Simulation summary

Au2SnS2Se (space group Cmc21) by GGA-PBEsol -> calculated density 7.074 g/cc, mean nearest-neighbor separation 2.370 Å, b-axis lattice constant 7.990 Å, c-axis length 6.642 Å, average nearest-neighbor distance at the 4-coordinate Au site 2.818 Å
C6H4Br2O2Te (space group Pc) by HSE06+D3 -> calculated density 2.881 g/cc, mean nearest-neighbor separation 1.364 Å, a-axis lattice constant 4.194 Å, b-axis lattice constant 11.57 Å, c-axis length 9.919 Å, angle β between the conventional lattice vectors a and c 108.6 deg
In3BAs4 (space group Cm) by r²SCAN (remark: doubtful: two programs disagree under PBEsol) -> calculated density 5.589 g/cc
Ru3NiGe4 (space group Pm) by r²SCAN -> calculated density 9.400 g/cc, mean nearest-neighbor separation 2.440 Å, a-axis lattice constant 5.822 Å, b-axis lattice constant 3.099 Å, c-axis length 6.389 Å, angle β between the conventional lattice vectors a and c 90.05 deg